{"compound": "PbNi2V2O8", "space_group": "I41cd", "method": "r²SCAN+U", "d33,max [pC/N]": 4.3, "maximum longitudinal piezoelectric stress coefficient [C/m²]": 0.72, "largest transverse piezoelectric stress coefficient e31,f of a film clamped in plane [C/m²]": 0.39, "piezoelectric d coefficient for hydrostatic loading [pC/N]": 6.3, "minimum principal piezoelectric strain coefficient for a field along the polar axis [pC/N]": 2.0, "maximum shear piezoelectric coefficient [pC/N]": 7.8}
{"compound": "NiMnO2(OH)", "space_group": "#36", "method": "r²SCAN", "d33,max [pC/N]": 2.8, "maximum longitudinal piezoelectric stress coefficient [C/m²]": 0.39, "largest transverse piezoelectric stress coefficient e31,f of a film clamped in plane [C/m²]": 0.39, "piezoelectric d coefficient for hydrostatic loading [pC/N]": 0.8, "minimum principal piezoelectric strain coefficient for a field along the polar axis [pC/N]": -1.69, "maximum shear piezoelectric coefficient [pC/N]": 3.7}
{"compound": "FeIn3Ti2O10", "space_group": "#4", "method": "r²SCAN+U", "d33,max [pC/N]": 1.9, "maximum longitudinal piezoelectric stress coefficient [C/m²]": 0.25, "largest transverse piezoelectric stress coefficient e31,f of a film clamped in plane [C/m²]": 0.50, "piezoelectric d coefficient for hydrostatic loading [pC/N]": 0.7, "minimum principal piezoelectric strain coefficient for a field along the polar axis [pC/N]": -1.4, "maximum shear piezoelectric coefficient [pC/N]": 2.9}
{"compound": "Zn3MnS4", "space_group": "#156", "method": "r²SCAN+rVV10", "d33,max [pC/N]": 2.7, "maximum longitudinal piezoelectric stress coefficient [C/m²]": 0.21, "largest transverse piezoelectric stress coefficient e31,f of a film clamped in plane [C/m²]": 0.24, "piezoelectric d coefficient for hydrostatic loading [pC/N]": 0.6, "minimum principal piezoelectric strain coefficient for a field along the polar axis [pC/N]": -1.7, "maximum shear piezoelectric coefficient [pC/N]": 5.9}
{"compound": "Na2FeAlSi4O12", "space_group": "#5", "method": "r²SCAN+U", "d33,max [pC/N]": 0.5, "maximum longitudinal piezoelectric stress coefficient [C/m²]": 0.08, "largest transverse piezoelectric stress coefficient e31,f of a film clamped in plane [C/m²]": 0.13, "piezoelectric d coefficient for hydrostatic loading [pC/N]": 0.1, "minimum principal piezoelectric strain coefficient for a field along the polar axis [pC/N]": -0.2, "maximum shear piezoelectric coefficient [pC/N]": 1.65}
{"compound": "Bi2CuFeO6", "space_group": "#146", "method": "r²SCAN+U", "d33,max [pC/N]": 33.6, "maximum longitudinal piezoelectric stress coefficient [C/m²]": 4.00, "largest transverse piezoelectric stress coefficient e31,f of a film clamped in plane [C/m²]": 2.71, "piezoelectric d coefficient for hydrostatic loading [pC/N]": 22.3, "minimum principal piezoelectric strain coefficient for a field along the polar axis [pC/N]": 2.5, "maximum shear piezoelectric coefficient [pC/N]": 62.1}
{"compound": "Li2NiSiO4", "space_group": "#31", "method": "r²SCAN+U", "d33,max [pC/N]": 10.7, "maximum longitudinal piezoelectric stress coefficient [C/m²]": 1.13, "largest transverse piezoelectric stress coefficient e31,f of a film clamped in plane [C/m²]": 1.08, "piezoelectric d coefficient for hydrostatic loading [pC/N]": 2.9, "minimum principal piezoelectric strain coefficient for a field along the polar axis [pC/N]": -3.91, "maximum shear piezoelectric coefficient [pC/N]": 12.4}
{"compound": "MgMnCr4O8", "space_group": "#216", "method": "r²SCAN+U", "d33,max [pC/N]": 0.2, "maximum longitudinal piezoelectric stress coefficient [C/m²]": 0.03, "largest transverse piezoelectric stress coefficient e31,f of a film clamped in plane [C/m²]": 0.03, "piezoelectric d coefficient for hydrostatic loading [pC/N]": 0.0, "maximum shear piezoelectric coefficient [pC/N]": 0.3}
{"compound": "Mg4MnTe5", "space_group": "#82", "method": "r²SCAN+rVV10", "d33,max [pC/N]": 4.15, "maximum longitudinal piezoelectric stress coefficient [C/m²]": 0.15, "largest transverse piezoelectric stress coefficient e31,f of a film clamped in plane [C/m²]": 0.14, "piezoelectric d coefficient for hydrostatic loading [pC/N]": 0.0, "maximum shear piezoelectric coefficient [pC/N]": 7.2}
{"compound": "Na2CoGeO4", "space_group": "#7", "method": "r²SCAN+U", "d33,max [pC/N]": 18.1, "maximum longitudinal piezoelectric stress coefficient [C/m²]": 0.93, "largest transverse piezoelectric stress coefficient e31,f of a film clamped in plane [C/m²]": 1.09, "piezoelectric d coefficient for hydrostatic loading [pC/N]": 4.3, "maximum shear piezoelectric coefficient [pC/N]": 26.7}
{"compound": "V3MoO6", "space_group": "#146", "method": "r²SCAN+U+rVV10", "d33,max [pC/N]": 1.59, "maximum longitudinal piezoelectric stress coefficient [C/m²]": 0.52, "largest transverse piezoelectric stress coefficient e31,f of a film clamped in plane [C/m²]": 0.14, "piezoelectric d coefficient for hydrostatic loading [pC/N]": 1.8, "minimum principal piezoelectric strain coefficient for a field along the polar axis [pC/N]": -1.1, "maximum shear piezoelectric coefficient [pC/N]": 2.6}
{"compound": "CdNi2TeO6", "space_group": "#146", "method": "r²SCAN+U", "d33,max [pC/N]": 4.2, "maximum longitudinal piezoelectric stress coefficient [C/m²]": 0.53, "largest transverse piezoelectric stress coefficient e31,f of a film clamped in plane [C/m²]": 0.67, "piezoelectric d coefficient for hydrostatic loading [pC/N]": 0.9, "minimum principal piezoelectric strain coefficient for a field along the polar axis [pC/N]": -0.83, "maximum shear piezoelectric coefficient [pC/N]": 7.9}
{"compound": "melilite-type Sr2CoGe2O7", "method": "r²SCAN+U", "d33,max [pC/N]": 1.46, "maximum longitudinal piezoelectric stress coefficient [C/m²]": 0.08, "largest transverse piezoelectric stress coefficient e31,f of a film clamped in plane [C/m²]": 0.15, "piezoelectric d coefficient for hydrostatic loading [pC/N]": 0.0, "maximum shear piezoelectric coefficient [pC/N]": 4.2}
{"compound": "Y3MnO7", "space_group": "C2221", "method": "r²SCAN", "d33,max [pC/N]": 0.7, "maximum longitudinal piezoelectric stress coefficient [C/m²]": 0.12, "largest transverse piezoelectric stress coefficient e31,f of a film clamped in plane [C/m²]": 0.14, "piezoelectric d coefficient for hydrostatic loading [pC/N]": 0.0, "maximum shear piezoelectric coefficient [pC/N]": 1.7}
{"compound": "Sr3VO6", "space_group": "#36", "method": "r²SCAN", "d33,max [pC/N]": 3.5, "maximum longitudinal piezoelectric stress coefficient [C/m²]": 0.36, "largest transverse piezoelectric stress coefficient e31,f of a film clamped in plane [C/m²]": 0.22, "piezoelectric d coefficient for hydrostatic loading [pC/N]": 4.5, "minimum principal piezoelectric strain coefficient for a field along the polar axis [pC/N]": -0.43, "maximum shear piezoelectric coefficient [pC/N]": 4.6}
{"compound": "R-phase BiFeO3", "method": "r²SCAN+U", "d33,max [pC/N]": 86.3, "maximum longitudinal piezoelectric stress coefficient [C/m²]": 4.97, "largest transverse piezoelectric stress coefficient e31,f of a film clamped in plane [C/m²]": 5.82, "piezoelectric d coefficient for hydrostatic loading [pC/N]": 27.9, "minimum principal piezoelectric strain coefficient for a field along the polar axis [pC/N]": 5.4, "maximum shear piezoelectric coefficient [pC/N]": 166.8}
{"compound": "Zn3Mn9O16", "space_group": "#115", "method": "r²SCAN", "d33,max [pC/N]": 0.5, "maximum longitudinal piezoelectric stress coefficient [C/m²]": 0.06, "largest transverse piezoelectric stress coefficient e31,f of a film clamped in plane [C/m²]": 0.07, "piezoelectric d coefficient for hydrostatic loading [pC/N]": 0.0, "maximum shear piezoelectric coefficient [pC/N]": 1.1}
{"compound": "Ag2MnSiS4", "space_group": "#82", "method": "r²SCAN", "d33,max [pC/N]": 9.0, "maximum longitudinal piezoelectric stress coefficient [C/m²]": 0.34, "largest transverse piezoelectric stress coefficient e31,f of a film clamped in plane [C/m²]": 0.44, "piezoelectric d coefficient for hydrostatic loading [pC/N]": 0.0, "maximum shear piezoelectric coefficient [pC/N]": 20.3}
{"compound": "Zn3MnFe8O16", "space_group": "#115", "method": "r²SCAN+U", "d33,max [pC/N]": 0.6, "maximum longitudinal piezoelectric stress coefficient [C/m²]": 0.11, "largest transverse piezoelectric stress coefficient e31,f of a film clamped in plane [C/m²]": 0.10, "piezoelectric d coefficient for hydrostatic loading [pC/N]": 0.0, "maximum shear piezoelectric coefficient [pC/N]": 1.1}
{"compound": "Mg3MnSe4", "space_group": "#215", "method": "r²SCAN+rVV10", "d33,max [pC/N]": 5.2, "maximum longitudinal piezoelectric stress coefficient [C/m²]": 0.25, "largest transverse piezoelectric stress coefficient e31,f of a film clamped in plane [C/m²]": 0.23, "piezoelectric d coefficient for hydrostatic loading [pC/N]": 0.0, "maximum shear piezoelectric coefficient [pC/N]": 9.1}
{"compound": "KNa2GdBr6", "space_group": "#146", "method": "r²SCAN+rVV10", "d33,max [pC/N]": 11.5, "maximum longitudinal piezoelectric stress coefficient [C/m²]": 0.15, "largest transverse piezoelectric stress coefficient e31,f of a film clamped in plane [C/m²]": 0.12, "piezoelectric d coefficient for hydrostatic loading [pC/N]": 3.3, "minimum principal piezoelectric strain coefficient for a field along the polar axis [pC/N]": -4.1, "maximum shear piezoelectric coefficient [pC/N]": 12.8}